Simulation summary

compound  theory  remark  Mo-C distance in the transition state (breaking bond) [Å]  magnitude of the transition state's imaginary frequency (rigid slab) [cm-1]  net Bader charge on the adsorbate in the transition state [e]  zero-point correction to the forward barrier [eV]
dissociation of adsorbed Mo(cyclo[CCHCHCHCHCH]) into Mo* and cyclo[CCHCHCHCHCH]* on Mo(321)  rev-vdW-DF2  the barrier may be far too high, as the path may not begin at the reactant's lowest pose  2.45  58  -1.57  -0.09